First-principles data

r2SCAN+rVV10 shifted to the HSE06 gap gives Cs2 Hf1 Li2 Po4 (C222) a refractive index at long wavelengths of 2.35, an electronic permittivity of 5.54, a refractive index at 589 nm of 2.60, a birefringence at long wavelengths of 0.028, a birefringence at 589 nm of 0.059 and an onset of direct absorption at 1 per μm of 2.70 eV.
r2SCAN+rVV10 shifted to the HSE06 gap gives F3 Ga1 H9 N3 (P2₁/c) a refractive index at long wavelengths of 1.50, an electronic permittivity of 2.26, a refractive index at 589 nm of 1.51, a birefringence at long wavelengths of 0.010, a birefringence at 589 nm of 0.010 and a Abbe number of 87.